Simulation summary

We ran r2SCAN meta-GGA on Fe3Ta3O in Fd-3m and found that its largest atomic moment is 2.66 μB, its magnetisation is 0.90 T, its size of the spin polarisation at Fermi level is 29 % and its lead of parallel spins over the best other order is 117 meV per magnetic atom.
When Ta2Fe3Co in P63/mmc is calculated with r2SCAN meta-GGA, the formation energy is -0.09 eV per atom.
When Ni3Ga2Ge in P6/mmm (spin-orbit: if heavy) is calculated with r2SCAN meta-GGA, the phonon-limited resistivity at 300 K along the best direction in r2SCAN, with any correction for spin-orbit coupling is 4.77 μΩ cm, the ratio of the highest to the lowest resistivity by direction in r2SCAN, with any correction for spin-orbit coupling is 4.46, the phonon-limited resistivity at 77 K by Ziman's formula in r2SCAN, with any correction for spin-orbit coupling is 1.49 μΩ cm, the rise of the phonon-limited resistivity with temperature at 300 K in r2SCAN, with any correction for spin-orbit coupling is 0.366 % per K, the Drude lifetime of the electrons at 300 K in r2SCAN, with any correction for spin-orbit coupling is 16.4 fs and the plasma energy in r2SCAN, with any correction for spin-orbit coupling is 5.50 eV.
When CuAs2 in Pnnm is calculated with r2SCAN meta-GGA, the net magnetic moment is 0.00 μB per atom.
When Mo2F in P-3m1 is calculated with r2SCAN meta-GGA, the root-mean-square Fermi velocity is 5.47 10⁵ m/s, the plasma frequency along a is 8.89 eV, the plasma frequency along b is 8.89 eV and the plasma frequency along c is 2.81 eV.
We ran r²SCAN+rVV10 on the InBiTe(301) surface in Pnma (remark: perhaps lowered by a distortion) and found that its surface energy is 0.49 J/m².
When BiSr2I in Fd-3m is calculated with r²SCAN+rVV10, the volume is 40.4 Å³ per atom.
When ZrThSe6 in Pm is calculated with r²SCAN+rVV10, the density is 6.21 g/cm³, the energy above competing phases is 50 meV/atom and the cohesive energy is 4.93 eV/atom.
We ran Boltzmann equation in r²SCAN+rVV10, with Pt's mass set to 55.9 on PtCuO2 in Pmna (temperature: 300, mass of: Pt, mass: 55.9) (remark: without scattering by spins) and found that its lattice thermal conductivity along b at 300 K by the Boltzmann equation in r2SCAN, with one element's mass changed is 45.50 W/(m K) and its lattice thermal conductivity along c at 300 K by the Boltzmann equation in r2SCAN, with one element's mass changed is 48.88 W/(m K).
When ordered Ta0.5Nb2.5Sn in P-4m2 is calculated with r2SCAN meta-GGA, the phonon-limited resistivity at 300 K along the best direction in r2SCAN is 147.30 μΩ cm, the ratio of the highest to the lowest resistivity by direction in r2SCAN is 1.04, the phonon-limited resistivity at 77 K by Ziman's formula in r2SCAN is 26.82 μΩ cm, the rise of the phonon-limited resistivity with temperature at 300 K in r2SCAN is 0.353 % per K, the Drude lifetime of the electrons at 300 K in r2SCAN is 2.7 fs and the plasma energy in r2SCAN is 3.48 eV.
We ran r2SCAN meta-GGA on YAl7N8 in P3m1 and found that its static dielectric constant is 9.2.
When tetragonal WSi2 in I4/mmm is calculated with r²SCAN+rVV10, the net magnetic moment is 0.00 μB per atom.
We ran r²SCAN+U on TlCrV3O8 in Cm and found that its formation energy is -2.29 eV per atom.
When In2GeS in Pna21 (temperature: 300) is calculated with Boltzmann equation in PET-MAD, on a structure that the potential relaxed and DFT didn't, the mean lattice thermal conductivity at 300 K by the Boltzmann equation in a learned potential is 5.04 W/(m K), the lattice thermal conductivity in its best direction at 300 K by the Boltzmann equation in a learned potential is 5.43 W/(m K), the lattice thermal conductivity in its worst direction at 300 K by the Boltzmann equation in a learned potential is 4.55 W/(m K), the ratio of the best direction's lattice thermal conductivity to the worst's at 300 K by the Boltzmann equation in a learned potential is 1.19, the mean lattice thermal conductivity with one isotope of each element at 300 K by the Boltzmann equation in a learned potential is 5.08 W/(m K) and the mean width of the phonons, as a share of their frequency, at 300 K by the Boltzmann equation in a learned potential is 1.24 %.
We ran r²SCAN+U on NbV3O10 in Pc and found that its bulk modulus is 122 GPa.
We ran Boltzmann equation in r²SCAN+U on VO in P63/mmc (temperature: 300) (remark: without scattering by spins) and found that its mean lattice thermal conductivity in r2SCAN+U at 300 K is 57.5 W/(m K), its lattice thermal conductivity in its worst direction at 300 K by the Boltzmann equation in r2SCAN+U is 55.81 W/(m K) and its ratio of the best direction's lattice thermal conductivity to the worst's at 300 K by the Boltzmann equation in r2SCAN+U is 1.09.